At the DD-RSH-CAM with spin-orbit coupling level, Cs2MgBr4 (Pnma) shows a calculated DD-RSH-CAM minimum direct gap minus fundamental gap of 0.00 eV.
According to DD-RSH-CAM with spin-orbit coupling, Mg3ZnTe4 (P-43m) has a calculated DD-RSH-CAM minimum direct gap minus fundamental gap of 0.00 eV.
At the DD-RSH-CAM with spin-orbit coupling level, NbVO5 (#129) shows a calculated DD-RSH-CAM minimum direct gap minus fundamental gap of 0.00 eV.
At the DD-RSH-CAM with spin-orbit coupling level, Li7NbO6 (R3) shows a calculated DD-RSH-CAM minimum direct gap minus fundamental gap of 0.22 eV.